Simulation summary

RPBE on r2SCAN geometries gives Os migration by the vacancy mechanism in TaC [Fm-3m] (on C's site, paired with a vacancy of C) (remark: not checked against measurements; activation energies built on it missed their lab check) a migration barrier in all three dimensions of 2.43 eV and an energy of the highest solute–vacancy exchange transition state above the lowest-energy solute–vacancy pair of 1.21 eV. r2SCAN gives migration of the S_O–Vac_O pair in C-type Y2O3 (path: the lowest for long-range travel, charge +2) (remark: not checked against measurements) a diffusion barrier of 2.84 eV. r2SCAN predicts that Fe diffusion via vacancies in cubic Au [Fm-3m, #225] (substitutional on the Au site, paired with V_Au) (remark: not checked against measurements) has a migration barrier in all three dimensions of 0.65 eV, an energy of the highest solute–vacancy exchange transition state above the lowest-energy solute–vacancy pair of 0.65 eV and a solute–vacancy binding energy (positive = attractive) of 0.02 eV. r2SCAN gives diffusion of the interstitial H along the coincidence interface of Al-terminated θ-CuAl2(001) with Ta-terminated WC-type TaN(0001) (surface cell ratio 3:15, misorientation 15°, ε1 = 0.1% and ε2 = -3.7% in TaN) (remark: this method missed its lab check; an idealized interface) a migration energy along [010] of 0.67 eV, a migration energy along [-100] of 0.67 eV, a lowest-direction migration energy relative to bulk of 0.57 eV and a migration barrier in the easiest direction minus the bulk's, plus the segregation energy of 0.22 eV. r2SCAN predicts that diffusion of the pair of substitutional As and a vacancy on Si sites along the coincidence interface of tetragonal MoSi2(110) with Ta-terminated WC-type TaN(0001) (matched at 4:9 surface cells, rotated by 0.1°, TaN strained by 2.8% and 2.5%) (remark: this method missed its lab check; an idealized interface) has a migration energy along [-111] of 2.19 eV, an Em in the plane, perpendicular to [-111] of 2.19 eV, a lowest-direction migration energy relative to bulk of 1.28 eV and a migration barrier in the easiest direction minus the bulk's, plus the segregation energy of -0.11 eV. r2SCAN predicts that diffusion of the interstitial B along the coincidence interface of tetragonal MoSi2(110) with Si-terminated 3C-SiC(111) (matched at 4:9 surface cells, rotated by 0.1°, SiC strained by -2% and -2.3%) (remark: this method missed its lab check; an idealized interface) has a migration energy along [-111] of 1.93 eV, an Em in the plane, perpendicular to [-111] of 2.03 eV, a lowest-direction migration energy relative to bulk of -0.22 eV and a migration barrier in the easiest direction minus the bulk's, plus the segregation energy of -1.73 eV. optB86b-vdW on r2SCAN geometries gives Cr migration by the interstitial mechanism in MoN [Pnma] (axes b < c < a) (remark: not checked against measurements; the perfect host can distort, which makes this less sure) a migration energy along [010] of 3.81 eV, an upper limit of the migration energy within the (001) plane of 3.92 eV, an upper-bound activation energy for migration in three dimensions of 4.13 eV and a highest saddle-point energy along the Cr diffusion path relative to bulk Cr of 7.87 eV. RPBE on r2SCAN geometries predicts that Pd migration by the vacancy mechanism in ZrC [Fm-3m] (on C's site, paired with a vacancy of C) (remark: not checked against measurements; activation energies built on it missed their lab check) has a migration barrier in all three dimensions of 2.93 eV and an energy of the highest solute–vacancy exchange transition state above the lowest-energy solute–vacancy pair of 1.50 eV. PBEsol gives diffusion of the Ru vacancy along the coincidence interface of RuAl(110) with O-terminated α-quartz SiO2(0001) (matched at 10:6 surface cells, rotated by 0°, SiO2 strained by 1.1% and -1%) (remark: the same calculation in r2SCAN missed its lab check; an idealized interface; not relaxed in its magnetic state; the interface was relaxed in a higher electronic state) a migration energy along [001] of 5.07 eV. RPBE on r2SCAN geometries predicts that Be diffusion via vacancies in hexagonal VN [P-6m2, #187] (on the V sublattice, in a pair with one V vacancy) (remark: not checked against measurements; a structure wasn't relaxed in its final electronic state; activation energies built on it missed their lab check) has an Em in the (001) plane of 2.50 eV, an upper-bound activation energy for migration in three dimensions of 2.89 eV and an energy of the highest solute–vacancy exchange transition state above the lowest-energy solute–vacancy pair of 2.29 eV. RPBE on r2SCAN geometries predicts that Mn diffusion via vacancies in hexagonal Ta2AlC [P63/mmc, #194] (substitutional on the Al site, paired with V_Al) (remark: not checked against measurements; activation energies built on it missed their lab check) has an Em in the (001) plane of 0.82 eV and an energy of the highest solute–vacancy exchange transition state above the lowest-energy solute–vacancy pair of 0.82 eV. PBEsol on r2SCAN geometries predicts that Ir_i migration in orthorhombic ZrSi2 [Cmcm, #63] (unit cell chosen so that c < a < b) (remark: not checked against measurements) has a migration energy along [100] of 3.15 eV, an upper limit of the migration energy within the (010) plane of 3.27 eV, an upper-bound activation energy for migration in three dimensions of 6.03 eV and a highest saddle-point energy along the Ir diffusion path relative to bulk Ir of 2.30 eV.